DFT results

Crystal	Space group	Functional	Mn²⁺ emission energy (r2SCAN+U) [eV]
CaAl2Se2S2	Cccm	r2SCAN+U, scaled to measurement	2.13
olivine-type CaGaO4Y	-	r2SCAN+U, scaled to measurement	1.78
Mg3ZnS4	P-43m	r2SCAN+U, scaled to measurement	2.30
Ba2MgGe2O7	P-421m	r2SCAN+U, scaled to measurement	2.34